ordered Al$_2$Te$_{1.5}$S$_{1.5}$ (space group No. 8) | PBE0 (remark: doubtful: it includes the strain energy of another functional's geometry) | mixing enthalpy with respect to I41md Al$_2$S$_3$ and I41md Al$_2$Te$_3$ -14.96 meV/atom
BiO$_4$Ti (space group No. 63) | LDA | DOS within ~0.4 eV of E$_F$ 0.640 states/eV per atom
O$_3$SiZn(001) surface (space group No. 62), 9.6 Å slab | rigid-ion Morse (force field) | surface energy 1.80 J m⁻²
BaPPd(11$\bar{2}$0) surface (space group No. 187), 10.4 Å slab | r²SCAN+SOC (remark: doubtful: it includes the strain energy of another functional's geometry) | surface energy 0.88 J m⁻²
Cl$_5$Cs$_2$Ni (space group No. 107) | LDA | net magnetic moment μ 0.12 μB/atom
Ti4SiC2S (space group P-6m2), neutral S vacancy, 32-atom cell, from the pure elements | SevenNet-0 (machine-learned potential) | E$_{form}$ 2.63 eV
HfZrC (space group P3m1) | PBEsol | min. optical phonon freq. at Γ (imag. as negative) 155.7 1/cm
Ag$_2$CdS$_3$SiTe(010) surface (space group No. 8), 15.7 Å slab | r2SCAN | IP 5.89 eV
Au$_2$CoSc$_3$ (space group No. 123), Zn substituting for Au (ZnAu), doped with 25% zinc | r2SCAN (remark: doubtful) | total spin magnetic moment of the cell 1.112 μB
chalcopyrite AgAlSe$_2$, Ge substituting for Se (GeSe), 1 out of 16 | LDA (remark: doubtful: it includes the strain energy of another functional's geometry) | substitution energy E$_{sub}$ 2.68 eV
SrLaPt2P2 (space group P63/mmc), neutral La vacancy, 36-atom cell | r2SCAN | DOS within ~0.4 eV of E$_F$ 0.378 states/eV per atom
AlC$_2$V$_4$Zn (space group No. 187) | PBEsol | DOS within ~0.2 eV of E$_F$ 0.565 states/eV per atom | modulus of rigidity (Hill average) 123.1 GPa | Hill-averaged Young's modulus 300.2 GPa | elastic stiffness c11 355.7 GPa | elastic stiffness c12 80.71 GPa | elastic stiffness c13 107.7 GPa